- hexagonal La₂O₃ (P-3m1), lanthanum-site chromium (Cr_{La}), net magnetization 2 μB (q = +1), 3 μB (q = 0): DD-r2SCAN (+/0) charge transition level above the VBM 3.08 eV, (+/0) charge transition level below the CBM 2.95 eV
- ZnO, zinc-site platinum (Pt_{Zn}), net magnetization 2 μB (q = +2), 1 μB (q = +1): HISS (remark: the spin is unsure; this method missed its lab check) (2+/+) charge transition level above the VBM 1.06 eV, (2+/+) charge transition level below the CBM 2.40 eV
- rutile SnO<sub>2</sub>, Re incorporated on the Sn sublattice, M<sub>tot</sub> = 2 μ_B at q = +1, M<sub>tot</sub> = 3 μ_B at q = 0: HSE (+/0) charge transition level above the VBM 2.49 eV, (+/0) charge transition level below the CBM 0.37 eV
- interstitial Zr in amorphous HfO₂, most stable site in each amorphous cell, cell-averaged: HSE06 on r2SCAN geometries (remark: not checked against measurements; a learned potential made the glass; charge or spin leaves the guest in some cells) (4+/3+) charge transition level above the VBM 4.00 eV, (+/0) charge transition level above the VBM 4.63 eV
- 2H-MoSe₂ (monolayer, free-standing), defect: CH₃_Se: r2SCAN+rVV10 (remark: the same atoms are lower as another defect; such values missed their lab check) (+/0) charge transition level above the VBM 0.83 eV, (+/0) charge transition level below the CBM 0.74 eV, defect level ε(+1/0) with respect to the vacuum level -4.75 eV, (0/-) charge transition level above the VBM 1.64 eV, (0/-) charge transition level below the CBM -0.07 eV, defect level ε(0/-1) with respect to the vacuum level -3.94 eV
- m-HfO₂, oxygen-site nitrogen complexed with oxygen-site nitrogen (N_{O}–N_{O}), O sites: CN = 3 to Hf, d_avg = 2.08 Å, and CN = 3 to Hf, d_avg = 2.08 Å, M = 2 μB (q = +2), 1 μB (q = +1): HSE (remark: the spin is unsure) (2+/+) charge transition level above the VBM 2.52 eV, (2+/+) charge transition level below the CBM 3.20 eV
- Mo dissolved interstitially in a-SiCN:H with 21% H, most stable site in each amorphous cell, cell-averaged: DD-PBE0 on r2SCAN geometries (remark: not checked against measurements; the glass is a bond-switching model; the guest binds to a flaw of the glass in some cells; inside a band) (4+/3+) charge transition level above the VBM -0.31 eV
- GaAs, arsenic interstitial (Asᵢ), spin-polarized, total moment 0 μB at charge state +1 and 1 μB at charge state 0, not the lowest-energy structure but a metastable one at charge state +1: r²SCAN (remark: this method missed its lab check) (+/0) charge transition level above the VBM 0.15 eV, (+/0) charge transition level below the CBM 0.81 eV
- 4H-SiC (P6₃mc), silicon-site aluminum complexed with silicon-site aluminum (Al_{Si}–Al_{Si}), kk configuration on Si sites, total magnetic moment 2 μ_B for q = 0 and 1 μ_B for q = -1, metastable configuration for q = -1: HSE (remark: the spin is unsure) (0/-) charge transition level above the VBM 0.13 eV, (0/-) charge transition level below the CBM 3.01 eV
- Si, substitutional bismuth complexed with substitutional platinum (Bi_{Si}–Pt_{Si}), minimum-energy configuration at every charge state: DD-r2SCAN (remark: the spin is unsure) (+/0) charge transition level above the VBM 0.50 eV, pressure derivative of the (+1/0) level position above the valence-band maximum 0 meV/GPa, pressure dependence of the (+1/0) level depth below E_C, d(E_C − E_T)/dP -17 meV/GPa
- AlN, aluminum-site boron complexed with aluminum-site yttrium (B_{Al}–Y_{Al}), minimum-energy configuration at every charge state: DD-r2SCAN (remark: not checked against measurements) (0/-) charge transition level above the VBM 6.02 eV, pressure derivative of the (0/-1) level position above the valence-band maximum 18 meV/GPa, pressure dependence of the (0/-1) level depth below E_C, d(E_C − E_T)/dP 26 meV/GPa
- Al2SbAs (P-4m2), C on Sb's site, an ordered alloy: DD-RSH-CAM + a hydrogenic model with r2SCAN's band mass (remark: spin-orbit coupling matters here, and is left out; this method missed its lab check) (0/-) charge transition level above the VBM 0.05 eV, (0/-) charge transition level below the CBM 1.38 eV
- Si2N2O (Cmc21), Ni on Si's site, net spin 5 μB at charge +1 and 4 μB at charge 0: DD-r2SCAN (remark: the spin is unsure) (+/0) charge transition level above the VBM 1.32 eV, (+/0) charge transition level below the CBM 6.73 eV
- MgZn7Se8 (F-43m), Rh on Zn's site, an ordered alloy, on the 4b site with 4 Se neighbours at a mean 2.47 Å: HSE (remark: less sure for a partly filled d or f shell; the host's gap may be too narrow) (+/0) charge transition level above the VBM 0.29 eV, (+/0) charge transition level below the CBM 2.21 eV, (0/-) charge transition level above the VBM 2.03 eV, (0/-) charge transition level below the CBM 0.47 eV
- α-Al2O3 (R-3c), Re on Al's site, in its lowest form at each charge: r²SCAN (remark: not checked against measurements) (0/-) charge transition level above the VBM 5.29 eV, pressure derivative of the (0/-1) level position above the valence-band maximum 9 meV/GPa, pressure dependence of the (0/-1) level depth below E_C, d(E_C − E_T)/dP 40 meV/GPa
- baddeleyite (ZrO₂), zirconium-site technetium (Tc_{Zr}), net magnetization 1 μB (q = -4), 0 μB (q = -5): HSE (remark: one charge is never the lowest (negative U)) (4-/5-) charge transition level above the VBM 4.82 eV, (4-/5-) charge transition level below the CBM 0.47 eV
- Aurivillius-phase Ta₂Bi₂SrO₉ (Cmc2₁), bismuth-site carbon (C_{Bi}): DD-RSH-CAM (remark: a charge may not be stable; this method missed its lab check) (+/-) charge transition level above the VBM 4.39 eV, (+/-) charge transition level below the CBM 0.04 eV
- HfSiO₄ (I4₁/amd), oxygen-site fluorine complexed with oxygen-site nitrogen (F_{O}–N_{O}), minimum-energy configuration at every charge state: r²SCAN (remark: its two charges lie on unlike sites or axes; not checked against measurements) (+/0) charge transition level above the VBM 1.34 eV, pressure derivative of the (+1/0) level position above the valence-band maximum -4 meV/GPa, pressure dependence of the (+1/0) level depth below E_C, d(E_C − E_T)/dP 29 meV/GPa
- Al₃InP₄ (P-43m), aluminum-site antimony (Sb_{Al}), ordered alloy: r2SCAN with HSE06 band edges (remark: the host's gap may be too narrow) (2+/+) charge transition level above the VBM 1.07 eV, (2+/+) charge transition level below the CBM 1.33 eV, (+/0) charge transition level above the VBM 1.55 eV, (+/0) charge transition level below the CBM 0.85 eV
- ZrHfO₄ (P2₁), hafnium-site erbium (Er_{Hf}), ordered alloy: r2SCAN with HSE06 band edges + a polaron self-interaction correction (remark: a charge may not be stable; the host's gap may be too narrow; the carriers probably lie mostly on the host's atoms; this method missed its lab check; 4f levels left out) (0/-) charge transition level above the VBM 0.81 eV, (0/-) charge transition level below the CBM 4.89 eV
- an adatom of W on free-standing monolayer WSe2 (2H) under 2% biaxial compression: dielectric-dependent range-separated hybrid r2SCAN (remark: the same atoms are lower as another defect; a charge is only barely stable; such values missed their lab check) (0/-) charge transition level above the VBM 2.55 eV, (0/-) charge transition level below the CBM 0.12 eV, defect level ε(0/-1) with respect to the vacuum level -3.15 eV
- alpha-quartz SiO₂, silicon-site magnesium complexed with an oxygen monovacancy (Mg_{Si}–V_{O}), spin-polarized, total moment 1 μB at charge state -1 and 0 μB at charge state -2, not the lowest-energy structure but a metastable one at charge state -2: DD-r2SCAN (-/2-) charge transition level above the VBM 7.25 eV, (-/2-) charge transition level below the CBM 3.33 eV
- CuAu-I ordered GaInAs₂, gallium-site titanium (Ti_{Ga}), net magnetization 0 μB (q = +1), 1 μB (q = 0): HISS (remark: one charge would lose its carrier to a band; this method missed its lab check) (+/0) charge transition level above the VBM -0.07 eV, (+/0) charge transition level below the CBM 1.01 eV
- tungstenite (WS₂) (P6₃/mmc), interstitial manganese atom (Mnᵢ): HSE (remark: a lower state may be missing; may be too deep; less sure for a partly filled d or f shell; a less sure level; this method missed its lab check) (+/0) charge transition level above the VBM 1.59 eV, (+/0) charge transition level below the CBM 0.00 eV